Computed values

W$_3$MoS$_6$O$_2$ (space group Cm)
functional: LDA
remark: doubtful: it includes the strain energy of another functional's geometry
excess enthalpy over a mechanical mixture of Imm2 W$_3$MoS$_8$ and Imm2 W$_3$MoO$_8$: 50.66 meV atom⁻¹